First-principles data

transition-state theory on r2SCAN+rVV10 (no better than guessing on published processes) predicts that the initial uptake of bis(cyclopentadienyl)cobalt with no inhibitor on clean Co(0001) vs. amorphous SiO2 with 4.1 OH/nm² (precursor at 10 Pa) (remark: this method missed its lab check on sticking probabilities; first steps on ideal surfaces, not a film's selectivity; one patch of a glass that a learned potential made; the slab has a lower form; this approach missed its lab check on selectivity; uptake on Co(0001) may be too high) has a decadic logarithm of the uptake rate ratio r(Co(0001))/r(SiO2) at 150 °C of 5.8, a decadic logarithm of the uptake rate ratio r(Co(0001))/r(SiO2) at 250 °C of 5.3 and a decadic logarithm of the uptake rate ratio r(Co(0001))/r(SiO2) at 350 °C of 5.2.
DFT (LDA) gives wurtzite-type GaN with magnesium substituted on 8.33% and titanium on 8.33% of the cation sites ((0001) film at -2% biaxial strain, one quasi-random Ga40Mg4Ti4N48 cell, single domain) (remark: not checked against measurements) an elastic constant C11 of 360 GPa, an elastic constant C12 of 166 GPa, an elastic constant C13 of 118 GPa, an elastic constant C33 of 389 GPa and an elastic constant C44 of 80 GPa.
transition-state theory on CCSD(T)//PBE0-D3(BJ) predicts that the gas-phase reaction PH2(NEtMe) → PH + HNEtMe (remark: not checked against measurements; the products need a change of spin) has a log10 k∞ (s⁻¹) at 200 °C of -10.6, a log10 k∞ (s⁻¹) at 300 °C of -6.4 and a log10 k∞ (s⁻¹) at 400 °C of -3.5.
HSE06 on r2SCAN geometries gives an O atom (bonded to 4 In; 2.87 Å from the defect) at interstitial H (charge -1; as H on metal; nearest metals In at 1.8 Å, In at 2.0 Å, In at 3.1 Å, In at 3.4 Å and In at 3.4 Å) in amorphous form of In2O3 (remark: such values missed their lab check; a learned potential made the glass; usually not the lowest form at this charge; includes a lasting rearrangement of the glass) a ¹⁷O QCC (C_Q) of 3.05 MHz.